{"formula": "LiNbRhIn", "sg": "F-43m", "xc": "DFT-PBEsol", "compression modulus [GPa]": 153}
{"formula": "Ge4Sn2STe5", "sg": "P3m1", "xc": "DFT (LDA)", "theoretical energy gap [eV]": 0.3}
{"formula": "InNi₂Sn₂", "sg": "P3m1", "xc": "OFR2", "DOS near E_F (about ±0.2 eV) [states/eV per atom]": 0.493}
{"formula": "CTe2", "sg": "Pbcn", "xc": "r²SCAN+rVV10", "remark": "doubtful", "hole eff. mass (directional harmonic avg.) [m_e]": 0.364}
{"formula": "SrO₂ (strontium dioxide)", "sg": "C2/c", "xc": "vdW-DF-cx", "remark": "doubtful: the differences between the cells may be largely numerical noise or rounding", "hole eff. mass (directional harmonic avg.) [m_e]": 1.742}
{"formula": "Ca2LiZn3Al4", "sg": "P-4m2", "xc": "DFT-PBEsol", "heat of formation [eV/atom]": -0.2}
{"formula": "Cd₅Hg₂Se₂Te₅", "sg": "R3m", "xc": "SevenNet-l3i5+D3(BJ) (machine-learned potential)", "remark": "without LO-TO splitting", "highest optical phonon frequency at Γ [1/cm]": 183}
{"formula": "Co₅MoTiW", "sg": "Amm2", "xc": "DFT-r2SCAN", "DOS near E_F (about ±0.2 eV) [states/eV per atom]": 0.819, "spin polarization around the Fermi energy [%]": -11.45, "largest local spin magnetic moment μ_spin [Bohr magnetons]": 1.613}
{"formula": "AlMnSn", "sg": "P4/nmm", "case": "moments aligned in the same direction", "xc": "DFT-PBEsol", "largest local spin magnetic moment μ_spin [Bohr magnetons]": 2.009, "DOS near E_F (about ±0.4 eV) [states/eV per atom]": 0.626, "spin polarization around the Fermi energy [%]": -27.70}
{"formula": "Ti8Ni3Ag", "sg": "P4/mmm", "xc": "DFT-r2SCAN", "heat of formation [eV/atom]": -0.2}
{"formula": "SrPbMgH6", "sg": "P3m1", "case": "+3.6% shear strain between [0001] and [1-100]", "xc": "DFT-HSE06", "theoretical energy gap [eV]": 2.1}
{"formula": "BiC₂Sb₃Y₈", "sg": "Amm2", "xc": "DFT-r2SCAN", "heat of formation [eV/atom]": -1.0}